Q: What does PET-OMAD-S (machine-learned potential) give for Zn8Y3Ca (space group R3m)?
A: The single-crystal elastic constant C44 is 33.59 GPa, the isotropic Poisson ratio (VRH) is 0.272, the longitudinal wave velocity of the polycrystalline aggregate is 4.250 km s⁻¹, the transverse acoustic velocity v_T in polycrystalline form is 2.380 km s⁻¹ and the elastic Debye temperature θ_D is 298.7 K.

Task: estimate the DFT (PBEsol) result for InRhZrMg (space group F-43m).
Answer: single-crystal elastic constant C44 85.55 GPa, isotropic Poisson ratio (VRH) 0.330, longitudinal wave velocity of the polycrystalline aggregate 4.935 km s⁻¹, transverse acoustic velocity v_T in polycrystalline form 2.485 km s⁻¹ and elastic Debye temperature θ_D 319.0 K

Q: What does DFT (PBEsol) give for GaHgSbTe (space group R3m)?
A: The single-crystal elastic constant C44 is 19.25 GPa, the isotropic Poisson ratio (VRH) is 0.301, the longitudinal wave velocity of the polycrystalline aggregate is 3.282 km s⁻¹, the transverse acoustic velocity v_T in polycrystalline form is 1.750 km s⁻¹ and the elastic Debye temperature θ_D is 184.6 K.

Task: estimate the PET-OMat-S (machine-learned potential) result for Mn4ZnGaN2 (space group P-6m2).
Answer: single-crystal elastic constant C44 83.74 GPa, isotropic Poisson ratio (VRH) 0.286, longitudinal wave velocity of the polycrystalline aggregate 5.996 km s⁻¹, transverse acoustic velocity v_T in polycrystalline form 3.280 km s⁻¹ and elastic Debye temperature θ_D 489.1 K